Simulation summary

crystal	system	functional	remark	result
oxygen vacancy with 2 incorporated hydrogen atoms near the interface of amorphous HfO2 on amorphous InGaZn4O7	d_int = 0.9 Å (in a-InGaZn4O7, from interface #2)	r2SCAN meta-GGA	one site in one model; includes a wider rearrangement of the stack; not checked against measurements	E_B (bound if positive) relative to 2 separate interstitial H atoms at 5.8 Å in a-InGaZn4O7, for E_F = E_CBM(a-InGaZn4O7) 1.52 eV
rutile-type TiO2	(110) film strained 50% of the way to the lattice of RuO2, space group Cmm2, the ideal rutile cell's axes a ≤ b	PBEsol on r2SCAN+rVV10 geometries	not checked against measurements	site-averaged aa component of the Ti Born effective charge tensor 6.43 e; mean Born charge of titanium in the b direction 6.43 e; average Born effective charge of Ti along the c axis 7.43 e; site-averaged aa component of the O Born effective charge tensor -3.22 e; mean Born charge of oxygen in the b direction -3.22 e; average Born effective charge of O along the c axis -3.71 e